Computed values

When Co4HfZrSi4 [Cmmm] is calculated with DFT-r2SCAN (remark: doubtful: it includes the strain energy of another functional's geometry), the excess enthalpy over a mechanical mixture of I4/mmm Co2HfSi2 and I4/mmm Co2ZrSi2 is 0.440 meV per atom.